Within r²SCAN+rVV10, I4/mcm Mo2B(001) on Pnma YScO3(100) (remark: this method failed a lab check: work of separation) is found to have a work of separation of 2.03 J m⁻².
Within r²SCAN+rVV10, tetragonal PrOCl (001) deposited on cubic InP (100) is found to have a work of separation of 0.661 J m⁻², a shortest nearest-neighbor distance across the interface of 2.80 Å and an interfacial dipole shift of 0.261 eV.
Within r²SCAN+rVV10, CsCl-type PrCd (100) deposited on trigonal SrMg2As2 (10-11), fit 3 (remark: this method failed a lab check: work of separation) is found to have a work of separation of 1.05 J m⁻².
Pm-3m RuAl(110) on P4mm BaTiO3(100) was studied in r²SCAN+rVV10 (remark: this method failed a lab check: work of separation), where its work of separation equals 1.94 J m⁻².